Simulation summary

Task: estimate the ωB97X-D3(BJ) result for gaseous Sn(MeCp)2⁺ (doublet, rearranged, cation of: bis(methylcyclopentadienyl)tin).
Answer: shortest Sn–C interatomic distance 2.417 Å